Computed values

BaAs$_3$ in No. 12; DFT-PBE; heat of formation -0.65 eV/atom